DFT results

stibnite Sb₂S₃ (space group Pnma), Sn_S defect, substituting at Wyckoff site 4c with 3 Sb around it at a mean 2.75 Å, best-case growth environment for doping, Sn at -0.51 eV and S at -0.53 eV versus their elemental reservoirs by r²SCAN+rVV10 with HSE06 band edges (remark: not checked against measurements) → E_form at the VBM (q = +5) -1.69 eV, E_form at the VBM (q = +4) -1.88 eV, E_form at the VBM (q = +3) -0.67 eV, E_form at the VBM (q = +2) -0.19 eV, E_form at the VBM (q = +1) 0.72 eV, E_form at the VBM (q = 0) 1.54 eV